First-principles data

With transition-state theory on ωB97M-V//r2SCAN+rVV10 (no better than guessing on published processes), we obtain for the initial uptake of SiH4 with no inhibitor on Si0.5Ge0.5(100)-(2×1), with one H on each dimer atom versus amorphous SiO2 with 4.1 OH per nm² (10 Pa precursor partial pressure) (remark: r2SCAN+rVV10 missed its lab check on sticking probabilities; first steps on ideal surfaces, not a film's selectivity; one patch of a glass that a learned potential made; the slab has a lower form; this approach missed its lab check on selectivity) a log10 of the uptake rate on H-terminated SiGe over that on SiO2 (400 °C) of -2.8, a log10 of the uptake rate on H-terminated SiGe over that on SiO2 (500 °C) of -2.3 and a log10 of the uptake rate on H-terminated SiGe over that on SiO2 (600 °C) of -2.6.